formula	space group	case	method	remark	result
GaAlNP	Pmm2, #25	+1% biaxial strain parallel to (001), zero out-of-plane strain	PBE	-	mean distance to the nearest neighbour 2.099 Å; shortest distance from P to its first shell of neighbours 2.304 Å; longest distance from P to its first shell of neighbours 2.331 Å
rock-salt LiCl	Fm-3m	-	r2SCAN	doubtful	mean distance to the nearest neighbour 2.541 Å; shortest distance from Li to its first shell of neighbours 2.541 Å; longest distance from Li to its first shell of neighbours 2.541 Å
MgI₂ (magnesium iodide)	-	atomically thin sheet	PBE	-	mean distance to the nearest neighbour 2.948 Å; height between the outermost atoms 3.349 Å; lattice constant a 4.203 Å; mean distance from the Mg site to its 6 nearest neighbours 2.948 Å
ordered In₀.₅Al₀.₅N	Cm, #8	lattice parameters set to GaAlN₂ values	PBEsol	-	mean distance to the nearest neighbour 1.862 Å; mean distance from the In site to its 4 nearest neighbours 2.031 Å
Hf₂N (dihafnium nitride)	P4₂/mnm, #136	lattice parameters set to Ti₂N values	PBEsol	-	mean distance to the nearest neighbour 2.032 Å; mean distance from the Hf site to its 3 nearest neighbours 2.062 Å
Co₃NiSi₈	Pmmm, #47	+3% uniaxial deformation along [001], cell otherwise fixed	PBE	-	mean distance to the nearest neighbour 2.335 Å; shortest distance from Co to its first shell of neighbours 2.330 Å; longest distance from Co to its first shell of neighbours 2.369 Å
LaY5O9	Cm	+1.6% biaxial strain in the (001) plane, other dimensions held	PBE	-	mean distance to the nearest neighbour 2.289 Å; shortest distance from La to its first shell of neighbours 2.336 Å; longest distance from La to its first shell of neighbours 2.861 Å
ordered Ge₀.₂Si₀.₈C	P3m1, #156	lattice parameters set to HfSi₄C₅ values	PBEsol	-	mean distance to the nearest neighbour 1.935 Å; mean distance from the Ge site to its 4 nearest neighbours 1.987 Å
ZrN (zirconium mononitride)	P6₃/mmc, #194	+3% biaxial strain parallel to (0001), zero out-of-plane strain	PBEsol	-	mean distance to the nearest neighbour 2.322 Å; shortest distance from Zr to its first shell of neighbours 2.322 Å; longest distance from Zr to its first shell of neighbours 2.322 Å
Si₂CGe	R3m, #160	+3% uniaxial deformation along [0001], cell otherwise fixed	PBE	-	mean distance to the nearest neighbour 2.066 Å; shortest distance from Ge to its first shell of neighbours 2.321 Å; longest distance from Ge to its first shell of neighbours 2.465 Å
hexagonal sodium antimonide	-	lattice parameters set to Na₃Bi values	PBE	-	mean distance to the nearest neighbour 3.194 Å; mean distance from the Sb site to its 11 nearest neighbours 3.389 Å
MoAs (molybdenum monoarsenide)	P6₃/mmc, #194	lattice parameters set to MoP values	PBEsol	-	mean distance to the nearest neighbour 2.438 Å; mean distance from the As site to its 6 nearest neighbours 2.441 Å